Computed values

Q: What does PBEsol+DMFT give for Ti6CO2 (P-31m)?
A: The largest paramagnetic-state d-shell local moment at long times is 0.137 Bohr magnetons, the largest equal-time local magnetic moment of any d shell is 1.592 Bohr magnetons and the quasiparticle mass renormalization is 1.221.

Task: estimate the GGA-PBEsol result for Cd3Hg3SSe5 (P3m1, trigonal).
Answer: VRH shear modulus G 14.26 GPa, E_VRH 39.24 GPa, elastic modulus C11 72.77 GPa, elastic modulus C12 46.08 GPa, elastic modulus C13 38.05 GPa and elastic modulus C33 83.56 GPa

Task: estimate the PET-MAD-S 1.6 (machine-learned potential) result for BaSrZrS4 (P21/m) (remark: without LO-TO splitting).
Answer: maximum zone-center phonon frequency (no LO-TO splitting) 413 cm⁻¹

Task: estimate the HSE03 result for Ag2AlY (Fm-3m, cubic).
Answer: DOS within ~0.2 eV of EF 0.311 states/eV per atom and Fermi velocity averaged over the Fermi surface 7.876 10⁵ m/s

Q: What does PET-OMAD-S (machine-learned potential) give for ZrNiGe (P4/nmm) (at 15 GPa)?
A: The volume is 14.2 Å³ per atom.

Task: estimate the HSE06+BSE result for BaGeO8S2 (R-3m, rhombohedral).
Answer: ground-state direct-exciton binding energy 0.870 eV, optical gap (lowest bright exciton) 4.566 eV and RI at 589 nm (incl. excitons) 1.947

Task: estimate the GGA-PBEsol result for Ag6Cu2Zn (Fmmm, orthorhombic).
Answer: bulk modulus B0 127 GPa

Q: What does r²SCAN give for MoTiV2 (Immm, orthorhombic)?
A: The bulk modulus B0 is 181 GPa.

Task: estimate the PET-OMat-S (machine-learned potential) result for CMgZn (P-43m, cubic).
Answer: volume 12.5 Å³ per atom

Task: estimate the BEEF-vdW result for L12 CoPt3 ([110] axis strained by +1.5%, remaining dimensions unchanged).
Answer: maximum atom-resolved spin moment 2.061 Bohr magnetons and applied uniaxial stress (σ > 0 for tension) 4.532 GPa
Experiment gives unstrained CoPt3 (Cu3Au type, Pm-3m) an ordered moment of 1.64 μB (for Co, atomically ordered).

Q: What does r²SCAN give for GaS8Ti4 (F-43m, cubic)?
A: The Poisson's ratio (Voigt–Reuss–Hill average) is 0.280, the polycrystalline P-wave velocity is 5.806 km/s, the isotropic aggregate VS is 3.209 km/s and the elastic-constant Debye temperature TD is 398.5 K.

Task: estimate the r²SCAN result for NbVNi4 (Pmmn).
Answer: density ρ 8.763 g/cm3, mean distance to the closest neighbouring atom 2.510 angstrom, a 3.572 angstrom, b-axis lattice constant 7.708 angstrom, unit-cell parameter c 5.211 angstrom and average nearest-neighbor distance at the 12-coordinate Nb site 2.590 angstrom

Task: estimate the r²SCAN result for indium niobate (InNbO4) (C2/c, monoclinic) (same cell size and shape as BiNbO4).
Answer: median photon energy of the optical transitions 6.815 eV

Task: estimate the HSE result for AsHSr (R3m, rhombohedral) (+1.5% (0001) biaxial strain).
Answer: calculated lowest direct bandgap 2.382 eV, hole effective mass (harmonic mean over directions) 0.274 mₑ, median photon energy of the optical transitions 5.286 eV, elastic strain energy 2.154 meV/atom and average in-plane normal stress (+ tensile, − compressive) 1.064 GPa

Q: What does optB88-vdW give for BNi4Pb (P4/mmm, tetragonal)?
A: The DOS within ~0.2 eV of EF is 0.660 states/eV per atom.

Task: estimate the GGA-PBEsol result for LaMg4Zn (Pmma, orthorhombic).
Answer: a 8.357 angstrom, b-axis lattice constant 4.408 angstrom, unit-cell parameter c 7.702 angstrom, density ρ 3.529 g/cm3 and mean distance to the closest neighbouring atom 2.838 angstrom